Computed values

amorphous SiO$_2$ with 4.1 × 10¹⁴ OH groups/cm², reaction O-H* + O-Pd(acac)* → (O)2Pd* + Hacac (later ligand exchange; following O-H* + Pd(acac)2 → O-Pd(acac)* + Hacac; the grafted Pd is bonded to one O and one OH of the surface), 1.45 nm² cell / r²SCAN+rVV10 (remark: one patch of a glass that a learned potential made; the initial surface has a lower form) / theoretical HOMO–LUMO gap of the thin slab before reaction (including surface states) 2.70 eV